DFT results

Pt3Cu7 intermetallic (Cm, #8) | EAM (force field) (remark: without LO-TO splitting) | highest phonon wavenumber at q = 0 (without LO–TO splitting) 272 1/cm
butter of arsenic (R-3, #148) | PET-MAD-S 1.6+D3(BJ) (machine-learned potential) | V/N 30.4 Å³/atom